Simulation summary

Calculations on cubic DyS (Fm3̄m, cubic) with DFT-r2SCAN yield an ε_2^inter(0.5 eV) of 4.7, an ε_2^inter(0.75 eV) of 2.0, an ε_2^inter(1 eV) of 1.3, an ε_2^inter(1.25 eV) of 1.3, an ε_2^inter(1.5 eV) of 1.1 and an ε_2^inter(2 eV) of 1.0.
With DFT-r2SCAN, we obtain for cubic Ni₂TiSn (Fm3̄m, cubic) an ε_2^inter(0.5 eV) of 21, an ε_2^inter(0.75 eV) of 26, an ε_2^inter(1 eV) of 28, an ε_2^inter(1.25 eV) of 17, an ε_2^inter(1.5 eV) of 9.7 and an ε_2^inter(2 eV) of 15.
With r2SCAN+rVV10, we obtain for monoclinic Y₆CTe₅ (C2/m, monoclinic) an ε_2^inter(0.5 eV) of 18, an ε_2^inter(0.75 eV) of 5.0, an ε_2^inter(1 eV) of 5.3, an ε_2^inter(1.25 eV) of 12, an ε_2^inter(1.5 eV) of 6.5 and an ε_2^inter(2 eV) of 3.7.
With r2SCAN+rVV10, we obtain for orthorhombic AgCuSn₂Te₄ (Fmm2, orthorhombic) an ε_2^inter(3 eV) of 9.4 and an ε_2^inter(5 eV) of 9.7.
Calculations on tetragonal VAl₁₄ (P4₂/mnm, tetragonal) with DFT-r2SCAN yield an ε_2^inter(3 eV) of 19 and an ε_2^inter(5 eV) of 3.3.
Calculations on Sc6Zn5Sn (Cmmm) with DFT-r2SCAN yield an ε_2^inter(3 eV) of 13 and an ε_2^inter(5 eV) of 7.9.
With r2SCAN+rVV10, we obtain for orthorhombic La₄SbAs₃ (Pmmm, orthorhombic) an ε_2^inter(0.5 eV) of 8.7, an ε_2^inter(0.75 eV) of 11, an ε_2^inter(1 eV) of 9.8, an ε_2^inter(1.25 eV) of 9.2, an ε_2^inter(1.5 eV) of 9.3 and an ε_2^inter(2 eV) of 8.3.
With r2SCAN+rVV10, we obtain for orthorhombic HfTe₅ (Cmcm, orthorhombic) an ε_2^inter(0.5 eV) of 44, an ε_2^inter(0.75 eV) of 43, an ε_2^inter(1 eV) of 28, an ε_2^inter(1.25 eV) of 20, an ε_2^inter(1.5 eV) of 23 and an ε_2^inter(2 eV) of 8.7.
With DFT-r2SCAN, we obtain for hexagonal Mo₂Co₃Ga (P6₃/mmc, hexagonal) an ε_2^inter(0.5 eV) of 84, an ε_2^inter(0.75 eV) of 64, an ε_2^inter(1 eV) of 52, an ε_2^inter(1.25 eV) of 42, an ε_2^inter(1.5 eV) of 33 and an ε_2^inter(2 eV) of 30.
With DFT-r2SCAN, we obtain for monoclinic MgRh₄Zn₅ (C2/m, monoclinic) an ε_2^inter(0.5 eV) of 32, an ε_2^inter(0.75 eV) of 30, an ε_2^inter(1 eV) of 32, an ε_2^inter(1.25 eV) of 29, an ε_2^inter(1.5 eV) of 26 and an ε_2^inter(2 eV) of 22.
Calculations on tetragonal ZrRu₄Sn₃ (I4/mmm, tetragonal) with DFT-r2SCAN yield an ε_2^inter(3 eV) of 18 and an ε_2^inter(5 eV) of 12.
With DFT-r2SCAN, we obtain for MoMnCo2 (P4/mmm) an ε_2^inter(3 eV) of 24 and an ε_2^inter(5 eV) of 8.6.
Calculations on orthorhombic Zr₂NiN (Cmcm, orthorhombic) with DFT-r2SCAN yield an ε_2^inter(3 eV) of 14 and an ε_2^inter(5 eV) of 9.2.
Calculations on monoclinic PdAu (C2/m, monoclinic) with DFT-r2SCAN yield an ε_2^inter(3 eV) of 11 and an ε_2^inter(5 eV) of 5.2.
With DFT-r2SCAN, we obtain for rhombohedral Yb₂FeAl₃ (R3̄m, rhombohedral) an ε_2^inter(0.5 eV) of 65, an ε_2^inter(0.75 eV) of 61, an ε_2^inter(1 eV) of 39, an ε_2^inter(1.25 eV) of 34, an ε_2^inter(1.5 eV) of 28 and an ε_2^inter(2 eV) of 19.
Calculations on tetragonal Ir₄Zn (I4/m, tetragonal) with DFT-r2SCAN yield an ε_2^inter(3 eV) of 21 and an ε_2^inter(5 eV) of 7.2.